crystal & symmetry & case & theory & remark & result \\
\hline
tetragonal La$_2$Cu$_3$ZnAl$_4$ & P$\bar{4}$m2 & neutral vacant La site (Va$_\text{La}$), 30-atom simulation cell & r2SCAN & - & N(E) within ~0.4 eV of E$_F$ 0.504 states/eV per atom \\
Y2SiSe & I41/amd & (101) surface, 10.3 Å film & PBEsol & - & surface energy γ 1.03 J/m^2 \\
IrAl3 & Cmcm & - & PET-MAD-S 1.6 (machine-learned potential) & - & cell volume per atom 15.3 Å³/atom \\
(010) monoclinic Sn$_5$GeSe$_6$ surface & C2/m & 18.7 Å thick layer & WC & doubtful: it includes the strain energy of another functional's geometry & surface energy γ 0.49 J/m^2 \\